AgSrSCl in P4/nmm (under uniaxial strain of +2.4% in the [001] direction, other dimensions fixed) was studied in r²SCAN+D3(BJ)-ATM, where its computed smallest direct gap equals 1.627 eV.